Within TM, Ge at the Si position in triuranium silicide (U3Si) (I4/mcm, no. 140) (25% Ge doping) is found to have an electronic density of states near the Fermi level (within about 0.4 eV) of 2.173 states/eV per atom. Within LDA, Se at the O position (next to 2 Nb) in tetragonal perovskite potassium niobium oxide (1 of 24 replaced) (remark: doubtful: it includes the strain energy of another functional's geometry) is found to have a substitution energy E_sub of 5.96 eV. CrMn2Ni (P4/mmm) was studied in PET-OMat-S (machine-learned potential) (remark: without LO-TO splitting), where its highest optical phonon frequency at Γ equals 254 cm-1. thortveitite-type indium disilicate was studied in DSH, where its calculated maximum gap around the Fermi energy equals 6.479 eV and its calculated occupied-unoccupied gap equals 6.479 eV. CdHg4SeS3Te (C222) was studied in PBEsol, where its formation energy from the elements equals -0.25 eV/atom. H at the O position (site 1 of 2) in Sr2MnAsO6 (I4/m, no. 87) (1 of 24 replaced) was studied in N12, where its net spin magnetic moment per cell equals 16.94 μB and its maximum spin magnetic moment on a single atom equals 3.662 μB. Within HSE06, the (101) surface of Hf4NbZn5 (P4/mmm) (13.0 Å film) is found to have an electronic density of states near the Fermi level (within about 0.2 eV) of 0.525 states/eV per atom. Within PET-OMat-S (machine-learned potential), the (010) surface of Ti5Sb (Cmmm) (13.0 Å film) is found to have a surface energy γ of 1.79 J/m^2. Within r²SCAN+SOC, TiNb2WC2 (Pm, no. 6) is found to have an electronic density of states near the Fermi level (within about 0.4 eV) of 0.446 states/eV per atom. Within r²SCAN+SOC, the (100) Zr2Pt2Ga surface (C2/c, no. 15) (13.3 Å thick film) is found to have an electronic density of states near the Fermi level (within about 0.2 eV) of 0.705 states/eV per atom. A neutral In vacancy in YInAl2N4 (I-4) (40-atom cell) was studied in r²SCAN+rVV10, where its net spin magnetic moment per cell equals 3 μB and its maximum spin magnetic moment on a single atom equals 0.491 μB. Neutral antisite Tl on the Zr sublattice in Tl2PbZrS4 (C2/c, no. 15) (32-atom supercell, elemental reference states) was studied in r2SCAN, where its E_f equals 5.89 eV.